* BaPb2Ti2O7 in R32: r2SCAN energy of formation -2.6 eV per atom
* Ti3Rh3Ga2 in R3m: r2SCAN energy of formation -0.8 eV per atom